First-principles data

* Ni3 Pd1 Si2 (#164), under an applied pressure of 4.5 GPa: GGA-PBE computed E<sub>gap</sub> 0.00 eV
* anatase TiO2 (I41/amd): GGA-PBE computed E<sub>gap</sub> 2.10 eV; vs observed: band gap = 3.2 eV (anatase, bulk)
* Mg2 O3 Zn1 (#164), (0001) in-plane biaxial strain of -1.2%: r²SCAN computed E<sub>gap</sub> 3.98 eV
* Co3 Ni2 Si10 (#12), shear strain of +1.5% between the [010] and [001] directions: r²SCAN computed E<sub>gap</sub> 0.00 eV
* InB2As3 (Fmm2): HSEsol computed E<sub>gap</sub> 0.00 eV
* C14 HfAl<sub>2</sub>, (0001) in-plane biaxial strain of +2%: GGA-PBEsol computed E<sub>gap</sub> 0.00 eV
* GeSiO4 (P-421m), at 2.5 GPa: PBE0@PBE computed E<sub>gap</sub> 5.99 eV
* hexagonal GaS, biaxially strained by +3% in the (0001) plane, cell otherwise fixed: LDA (VWN) computed E<sub>gap</sub> 0.82 eV; vs observed: unstrained GaS (P63/mmc): band gap = 2.5 eV
* HfGeO4 (Cmmm), +3% biaxial strain in the (001) plane: HSE06@PBE computed E<sub>gap</sub> 3.44 eV
* Hg1 Pt2 Te3 (#164): HSEsol computed E<sub>gap</sub> 0.00 eV
* C3 Ge2 Si5 (#44): SCAN computed E<sub>gap</sub> 0.00 eV
* Hf1 Pt1 S4 (#10), (100) in-plane biaxial strain of -0.75%: DFT-LDA computed E<sub>gap</sub> 0.53 eV
* rh-In<sub>2</sub>O<sub>3</sub>: HSE06@PBE computed E<sub>gap</sub> 2.41 eV; vs observed: optical gap = 3.7 eV (corundum (α))
* Cr1 Mo2 N3 (#148): GGA-PBEsol computed E<sub>gap</sub> 0.00 eV
* Ag1 Cu2 Ga1 (#216): optB88-vdW computed E<sub>gap</sub> 0.00 eV
* Mo1 Nb1 Si8 W2 (#10), (010) in-plane biaxial strain of -0.5%: DFT-LDA computed E<sub>gap</sub> 0.00 eV
* spinel MnGa<sub>2</sub>O<sub>4</sub>: GGA-PBEsol computed E<sub>gap</sub> 0.92 eV
* K1 O6 Ti2 Y1 (#123), keeping the KYSn<sub>2</sub>O<sub>6</sub> lattice: r²SCAN computed E<sub>gap</sub> 1.84 eV
* B2 MgAu (Pm-3m), +1.5% biaxial strain in the (111) plane: WC computed E<sub>gap</sub> 0.00 eV
* baddeleyite-type HfO<sub>2</sub>: r²SCANh computed E<sub>gap</sub> 5.46 eV; vs observed: band gap = 5.7 eV (monoclinic)
* MgCd2TeO6 (Fm-3m): r²SCAN computed E<sub>gap</sub> 0.64 eV
* KSnI2Br (P4/mmm): AM05 computed E<sub>gap</sub> 0.18 eV
* ordered Zr<sub>0.5</sub>Hf<sub>0.5</sub>O<sub>2</sub> (#166): DFT-LDA computed E<sub>gap</sub> 3.41 eV
* F6 In1 Na3 (#225): AM05 computed E<sub>gap</sub> 4.95 eV